Computed values

Calculations on an In atom (bonded to 5 O at 2.06 to 2.33 Å) in low-density amorphous structure of InGaZnO4 at 4.75 grams per cubic centimetre (defect-free, quenched sample 5) with LAK on r2SCAN geometries (remark: such values missed their lab check, which had only other elements; a learned potential made the glass; the sign means little, as η is near 1) yield a ¹¹⁵In NMR quadrupolar coupling parameter C_Q of -156 MHz.
Calculations on an In atom (bonded to 5 O; 2.68 Å from the defect) at an O vacancy holding two H (charge +2; as one H on metal and a hydroxyl; the missing O was bonded to 4 In; nearest metals In at 2.1 Å, In at 2.3 Å, In at 2.6 Å, In at 2.6 Å and In at 3.3 Å) in non-crystalline In–Ga–Zn oxide with [In]:[Ga]:[Zn] = 4:2:3 with HSE06 on r2SCAN geometries (remark: such values missed their lab check, which had only other elements; a learned potential made the glass; the sign means little, as η is near 1) yield a ¹¹⁵In NMR quadrupolar coupling parameter C_Q of -338 MHz.
With HSE06 on r2SCAN geometries, we obtain for an In atom (bonded to 6 O; 2.95 Å from the defect) at an O vacancy holding two H (charge +2; as one H on metal and a hydroxyl; the missing O was bonded to 1 In and 2 Ga; nearest metals Ga at 1.7 Å, Ga at 2.2 Å, In at 2.4 Å, In at 3.2 Å and Ga at 3.4 Å) in amorphous In-Ga oxide (In:Ga = 3:1) (remark: such values missed their lab check, which had only other elements; a learned potential made the glass; includes a lasting rearrangement of the glass) a ¹¹⁵In NMR quadrupolar coupling parameter C_Q of -292 MHz.
Calculations on an In atom (neighbours O at 2.11, 2.13, 2.16 and 2.22 Å; H at 1.83 Å; nearest metal In at 3.19 Å; 1.83 Å from the defect) at interstitial H (charge -1; as H on metal; nearest metals In at 1.8 Å, In at 2.2 Å, In at 2.8 Å, In at 3.4 Å and In at 3.5 Å) in a-In2O3 with DFT (r2SCAN) (remark: such values missed their lab check, which had only other elements; a learned potential made the glass; usually not the lowest form at this charge) yield a ¹¹⁵In NMR quadrupolar coupling parameter C_Q of -124 MHz and a quadrupolar asymmetry of 0.52.
With LAK on r2SCAN geometries, we obtain for an In atom (bonded to 6 O; 3.47 Å from the defect) at an O vacancy (charge 0; the missing O was bonded to 2 In and 1 Zn; nearest metals In at 1.7 Å, In at 1.9 Å, Zn at 2.1 Å, In at 3.4 Å and In at 3.5 Å) in amorphous In-Ga-Zn oxide (In:Ga:Zn = 10:1:1) (remark: such values missed their lab check, which had only other elements; a learned potential made the glass; it may ionize in a larger cell) a ¹¹⁵In NMR quadrupolar coupling parameter C_Q of -85 MHz.
Calculations on an In atom (bonded to 6 O; 3.11 Å from the defect) at interstitial H (charge +1; as a hydroxyl; nearest metals Zn at 2.4 Å, Zn at 2.5 Å, In at 2.8 Å, Ga at 3.0 Å and In at 3.1 Å) in non-crystalline In–Ga–Zn oxide with [In]:[Ga]:[Zn] = 2:1:2 with LAK on r2SCAN geometries (remark: such values missed their lab check, which had only other elements; a learned potential made the glass) yield a ¹¹⁵In NMR quadrupolar coupling parameter C_Q of 95 MHz.